Computed values

Formula  Symmetry  Method  Exfoliation energy (E_exf) [meV/Å^2]  per-atom exfoliation energy [meV atom⁻¹]  Exfoliation energy from a more stable stacking [meV/Å^2]
monoclinic RhSbS3  P2_1/m, No. 11  r2SCAN+rVV10  19.1  44  20.0